Computed values

Compound  Space group  Case  Functional  Electron affinity [eV]
CuAlTeS (110) surface  I212121  terminated by CuAlTe2 over CuAlS2, from the bulk band edges  HSE06  4.06
Bi2MgO4 (20-1) surface  C2/m  terminated by Bi over O, from the bulk band edges  HSE06  2.53